{"formula": "(0001) surface of β-Si3N4 with OH and NH coverages of 6.0 and 6.0 nm⁻²", "case": "F atom (bonded to W; accepting 2 H bonds from O) of intact adsorbed WF6, θ = 0.67 nm⁻²", "xc": "r2SCAN+rVV10", "remark": "the surface is metastable, as it has a lower form; a bond of the surface opens", "internuclear distance of the fluorine-tungsten bond [Å]": 2.03, "smallest hydrogen–acceptor separation in hydrogen bonds donated to this atom by oxygen [Å]": 1.76, "perpendicular height above the outermost heavy atom of the adsorbate-free substrate [Å]": 0.9}
{"formula": "α-cristobalite SiO2 (101) with silanol number α_OH = 4.9 nm⁻² (single silanols)", "case": "F atom (in F4H3N2W; bonded to W) of the adsorbed product of the step O-WF5* + N2H4 → O-WF4(NHNH2)* + HF (earlier: WF6 binds at O-H and loses F as HF), θ = 0.61 nm⁻²", "xc": "r2SCAN+rVV10", "remark": "the product may have lower forms", "internuclear distance of the fluorine-tungsten bond [Å]": 1.86, "perpendicular height above the outermost heavy atom of the adsorbate-free substrate [Å]": 3.6}